Simulation summary

Within DFT-r2SCAN, TiGe in Pnma is found to have a ρ of 6.28 g cm⁻³, an E_hull (compound itself excluded from the hull) of 35 meV atom⁻¹, a cohesive energy of the solid of 4.91 eV atom⁻¹ and a density of states at the Fermi energy of 0.22 per eV per atom. As measured, TiGe (orthorhombic, Pmm2) has a density of 5.86 g/cm³.
MgCo2O3 in P-3m1 was studied in r²SCAN+U, where its ρ equals 5.51 g cm⁻³ and its E_hull (compound itself excluded from the hull) equals 5 meV atom⁻¹.